BiO₃Sb (P2₁, No. 4) by SevenNet-0 (machine-learned potential) => heat of formation -1.30 eV per atom